Computed values

We ran DFT-r2SCAN on Nb on Si's site at the Si core of the basal 30° Shockley partial in SiC (P63mc) (4H polytype, Burgers vector 1/3⟨1-100⟩, line along ⟨11-20⟩, glide plane (0001), core structure: glide set, with its core atoms paired along the line, one defect per 12.3 Å of line) (remark: not checked against measurements) and found that its +1/0 charge-state transition energy at the dislocation core, referenced to the bulk valence band edge is 1.42 eV, its +1/0 charge-state transition energy in the bulk crystal, away from the dislocation, referenced to the bulk valence band edge is 1.78 eV and its 0/-1 charge-state transition energy in the bulk crystal, away from the dislocation, referenced to the bulk valence band edge is 2.43 eV.